Simulation summary

optB88-vdW//rev-vdW-DF2 predicts that HCl on C-precovered Mo(110) (5.3 C/nm²) (A = 1.12 nm²) (remark: the same calculation in rev-vdW-DF2 missed its lab check on clean surfaces; an adsorbed state may be short-lived; the layer has a lower arrangement that the search missed) has an adsorption energy (negative if bound) of -0.39 eV and a change in adsorption energy from the clean surface (positive if weaker) of -0.02 eV. rev-vdW-DF2 predicts that BuPO3H2 adsorbed on Ru(0001), with a full layer of H in fcc hollows (intact molecule, surface coverage 0.63 nm^-2) (remark: not checked against measurements) has an adsorption energy (negative if bound) of -0.67 eV. ωB97M-V//r²SCAN+rVV10 predicts that ZrCp(NMe2)3 adsorbed on bare monoclinic ZrO2(-111) (intact molecule, surface coverage 0.75 nm^-2) (remark: not checked against measurements) has an adsorption energy (negative if bound) of -3.06 eV. rev-vdW-DF2 gives H2O adsorbed at the (011) face of IrSi with Si termination (axis convention b < a < c) (remark: this method missed its lab check) an adsorption energy (negative if bound) of -0.73 eV. r²SCAN+rVV10 gives tris(N,N'-diisopropylformamidinato)indium adsorbed on α-cristobalite SiO2(101) with 4.9 single silanols per nm² (intact molecule, surface coverage 0.61 nm^-2) (remark: this method missed its lab check) an adsorption energy (negative if bound) of -1.12 eV. HSE06-D3//r²SCAN+rVV10 predicts that NO adsorbate on the (110) face of fluorinated rutile TiO2, 5.2 terminal F/nm² and 5.2 bridging F/nm² (intact molecule, surface coverage 0.87 nm^-2) (remark: not checked against measurements; the program warned about an electronic state; the gap nearly closes, so it's sensitive to the cell and method; depends on the slab's thickness; the surface is metastable, as it has a lower form) has an adsorption energy (negative if bound) of -0.15 eV. CCSD(T)-corrected RPA+rSE//r²SCAN+rVV10 gives NH3 adsorbed on amorphous Si3N4 (NH2: 4.3 nm⁻², NH: 4.3 nm⁻²) (intact molecule, surface coverage 0.86 nm^-2) (remark: not checked against measurements; one small patch, and a learned potential made the glass; the surface is metastable, as it has a lower form) an adsorption energy (negative if bound) of -0.50 eV. RPBE-D3//r²SCAN+rVV10 predicts that CO2 adsorbed on Si(111), with one H on each top Si atom (coverage 0.87 per nm², intact) (remark: not checked against measurements) has an adsorption energy (negative if bound) of -0.14 eV. optB88-vdW gives adsorbed HfCl4 on the clean (001) surface of C54-TiSi2 (intact molecule, surface coverage 0.64 nm^-2) (remark: not checked against measurements; partly dissociated, with a bond stretched by over 18%; the thin slab distorts; the surface is metastable, as it has a lower form) an adsorption energy (negative if bound) of -3.37 eV. r²SCAN+rVV10//rev-vdW-DF2 gives F atom adsorbed on Rh(111) at a N precoverage of 6.0 nm⁻² (A = 1.01 nm²) (remark: the same calculation in rev-vdW-DF2 missed its lab check on clean surfaces; the layer has a lower arrangement that the search missed; the slab's lower magnetic state isn't used) an adsorption energy (negative if bound) of -3.43 eV and a change in adsorption energy from the clean surface (positive if weaker) of 0.32 eV. optB88-vdW//rev-vdW-DF2 predicts that iPr-dad adsorbed on Ni/Si-terminated NiSi(111) (iPr-dad: 1,4-diisopropyl-1,4-diazabutadiene) (remark: the same calculation in rev-vdW-DF2 missed its lab check; the surface itself rearranges) has an adsorption energy (negative if bound) of -3.49 eV and a formation energy (against CH4(g), NH3(g) and H2(g)) of 4.69 eV. rev-vdW-DF2 predicts that TaF3 adsorbed on Al-terminated Al3Ta(110) (remark: this method missed its lab check) has an adsorption energy (negative if bound) of -3.35 eV and a formation energy (against Ta(s), HF(g) and H2(g)) of -4.01 eV. optB88-vdW//rev-vdW-DF2 predicts that adsorbed AlBr on W(110) (remark: the same calculation in rev-vdW-DF2 missed its lab check) has an adsorption energy (negative if bound) of -2.78 eV and a formation energy (against Al(s), HBr(g) and H2(g)) of -2.59 eV. RPBE-D3//r²SCAN+rVV10 predicts that ZrCp(NMe2)3 adsorbed on 4H-SiC(0001), with one OH on each top Si atom (intact molecule, surface coverage 1.02 nm^-2) (remark: not checked against measurements; an idealized termination) has an adsorption energy (negative if bound) of -0.76 eV. r²SCAN+rVV10 in VASP predicts that atomic N adsorbed on bare θ-TaN(0001), ending in Ta (coverage of 1.12 nm⁻²) (remark: this method missed its lab check; the surface is metastable, as it has a lower form) has an adsorption energy (negative if bound) of -7.78 eV and an adsorption energy (against half a free N2 molecule) of -3.00 eV. RPA+rSE@PBEsol//r²SCAN+rVV10 gives CO adsorbed on the hydrogen-terminated Si0.5Ge0.5(100) surface with a (2×1) dimer reconstruction and a single H on each dimer atom (intact molecule, surface coverage 0.82 nm^-2) (remark: not checked against measurements; probably bound too strongly, as single excitations are large; one random arrangement of the alloy; at best metastable, as a reacted form is lower in r2SCAN+rVV10) an adsorption energy (negative if bound) of -0.14 eV. rev-vdW-DF2//r²SCAN+rVV10 gives fluorinated α-Al2O3(0001) (15.3 bridging F/nm²) with adsorbed SF4 (intact molecule, surface coverage 0.73 nm^-2) (remark: not checked against measurements) an adsorption energy (negative if bound) of -0.21 eV. rev-vdW-DF2 gives atomic Cl on the mixed N/Ti-terminated TiN(100) surface (remark: this method missed its lab check) an adsorption energy (negative if bound) of -3.96 eV and a formation energy (against HCl(g) and H2(g)) of -1.68 eV. RPBE-D3//r²SCAN+rVV10 predicts that NH3 on bare h-La2O3(0001) (intact molecule, surface coverage 0.83 nm^-2) has an adsorption energy (negative if bound) of -0.56 eV. RPBE-D3//r²SCAN+rVV10 gives atomic F adsorbed on bare monoclinic WO3(001) (coverage 0.92 per nm²) (remark: not checked against measurements; a self-trapped state could be lower; the gap nearly closes, so it's sensitive to the cell and method) an adsorption energy (negative if bound) of -1.40 eV and an adsorption energy (against half a free F2 molecule) of -0.42 eV. HSE06-D3//r²SCAN+rVV10 gives SiH2I2 adsorbate on a fluorinated wurtzite-type ZnO(10-10) slab, 11.9 F atoms/nm² (intact molecule, surface coverage 0.75 nm^-2) (remark: not checked against measurements; the surface is metastable, as it has a lower form; at best metastable, as a reacted form is lower in r2SCAN+rVV10) an adsorption energy (negative if bound) of -0.78 eV. HSE06-D3//r²SCAN+rVV10 predicts that SiI4 adsorbate on a fluorinated m-HfO2(-111) slab, 18.3 F atoms/nm² (intact molecule, surface coverage 0.76 nm^-2) (remark: not checked against measurements; the surface is metastable, as it has a lower form) has an adsorption energy (negative if bound) of -0.90 eV. r²SCAN+rVV10//rev-vdW-DF2 predicts that AlF(N(CH3)2)2 adsorbed on the Al termination of γ-TiAl(110) (remark: the same calculation in rev-vdW-DF2 missed its lab check; the slab's lower magnetic state isn't used) has an adsorption energy (negative if bound) of -3.20 eV and a formation energy (against Al(s), CH4(g), NH3(g), HF(g) and H2(g)) of -0.75 eV. r²SCAN+rVV10 gives the PH3 adsorption complex on clean Al(111) (intact molecule, surface coverage 0.91 nm^-2) (remark: this method missed its lab check) an adsorption energy (negative if bound) of -0.45 eV. r²SCAN+rVV10 predicts that B2H6 adsorbed on fluorinated β-Ga2O3(010), with 2.9 terminal F and 8.7 bridging F per nm² (coverage 0.73 per nm², intact) (remark: not checked against measurements; the surface is metastable, as it has a lower form) has an adsorption energy (negative if bound) of -0.67 eV. r²SCAN+rVV10 predicts that clean NiAl(110) with adsorbed OH (intact molecule, surface coverage 1.08 nm^-2) (remark: this method missed its lab check; a lower site may have been missed) has an adsorption energy (negative if bound) of -3.73 eV. rev-vdW-DF2 predicts that Al(CH3CH(CH3)O)Cl2/Al3Ti(110) (Al-terminated) (remark: this method missed its lab check) has an adsorption energy (negative if bound) of -2.67 eV and a formation energy (against Al(s), CH4(g), H2O(g), HCl(g) and H2(g)) of -3.37 eV. RPBE//rev-vdW-DF2 predicts that AlH(CH3)F adsorbed on Al/Rh-terminated RhAl(110) (remark: the same calculation in rev-vdW-DF2 missed its lab check) has an adsorption energy (negative if bound) of -2.05 eV and a formation energy (against Al(s), CH4(g), HF(g) and H2(g)) of -2.25 eV. rev-vdW-DF2 gives CH3OH on the Si-terminated (111) surface of NiSi2 (remark: this method missed its lab check) an adsorption energy (negative if bound) of -0.48 eV and a formation energy (against CH4(g), H2O(g) and H2(g)) of 0.70 eV. rev-vdW-DF2//r²SCAN+rVV10 gives InCl3 on amorphous InGaZnO4 with 6.9 OH/nm² (intact molecule, surface coverage 0.86 nm^-2) (remark: not checked against measurements; partly dissociated, with a bond stretched by over 18%; one small patch, and a learned potential made the glass; counts from the monomer, though the vapour can be largely dimers; the surface is metastable, as it has a lower form; a bond of the surface opens) an adsorption energy (negative if bound) of -2.42 eV. optB88-vdW//rev-vdW-DF2 predicts that adsorbed HI on Ir(111) (remark: the same calculation in rev-vdW-DF2 missed its lab check; some starts fell apart, so it may be short-lived) has an adsorption energy (negative if bound) of -0.70 eV. RPBE-D3//r²SCAN+rVV10 gives W(CO)6 on AlN(0001) terminated by a 3:1 mix of NH2 and NH3 on the top Al atoms (intact molecule, surface coverage 1.00 nm^-2) (remark: not checked against measurements; the slab has an unscreened polarization field) an adsorption energy (negative if bound) of -0.49 eV.